Calculated properties

## sulphur dioxide in Aea2, No. 41
optB86b-vdW results
formation energy per atom: -1.1 eV/atom

## Tl2Si2O5 in Pbcn, No. 60
HSE06 hybrid DFT results
formation energy per atom: -2.2 eV/atom

## Tl2In10Sn3Te19 in C2
r²SCAN+rVV10 results
formation energy per atom: -0.4 eV/atom

## Rb4Cu6O5 in P-62c, No. 190
r²SCAN+U results
formation energy per atom: -1.0 eV/atom

## Li2MgSnTe4 in I-4, No. 82
r²SCAN+rVV10 results
formation energy per atom: -0.8 eV/atom

## Y3InRh4O12 in Pmc21
r2SCAN meta-GGA results
formation energy per atom: -2.2 eV/atom

## Tb2MgNi6Al8Si in Cmmm, No. 65
GGA-PBEsol results
formation energy per atom: -0.6 eV/atom

## Ba4Ca2NdAgHf8O24 in Pm, No. 6
r2SCAN meta-GGA results
formation energy per atom: -3.5 eV/atom